Calculated properties

Q: What does r²SCAN give for an O atom (neighbours Zn at 1.89 Å (which has 4 O), In at 2.07 Å (3 O), In at 2.15 Å (5 O); 2.95 Å from the defect) at an O vacancy holding one H (charge 0; as H on metal; the missing O was bonded to 2 In, 1 Ga and 1 Zn; nearest metals Zn at 2.0 Å, Ga at 2.2 Å, In at 2.6 Å, In at 2.9 Å and Ga at 3.2 Å) in low-density amorphous InGaZnO4 (4.75 g/cm³) (remark: a learned potential made the glass; this form is never the stable one in HSE06)?
A: The Ns↑ − Ns↓ in the atom's PAW sphere is 0.007 electrons and the p-projected spin density integrated over the atomic PAW sphere is 0.076 electrons.